Simulation summary

At the r²SCAN on r²SCAN+rVV10 geometries level, a C atom (in a molecule with no bond to the surface; bonded to H and 2 C; one of 4 alike) of intact adsorbed benzotriazole on SiO2 (amorphous, 4.1 surface OH per nm²) (θ = 0.69 nm⁻²) (remark: one small patch, and a learned potential made the glass; the surface is metastable, as it has a lower form) shows a ground-state Bader charge of C of -0.02 e, a QTAIM charge of C in the presence of the core hole, including the hole's charge of -1.21 e, a Bader electron gain ΔN of the adsorbate in response to core ionization (overestimates the transferred charge) of 0.08 and a range (max − min) of C 1s shifts over like atoms in the initial-state approximation of 0.28 eV.